formula; symmetry; system; theory; typical Si–Si NN distance [angstrom]; typical nearest-neighbor distance from Si to Ni [angstrom]; typical Ni–Ni NN distance [angstrom]
dinickel silicide; Pnma; random substitution of nickel by silicon, 5% of Ni sites, equivalent to 3.1 per 100 total lattice sites; DFT (PBEsol); 2.96; 2.28; 2.51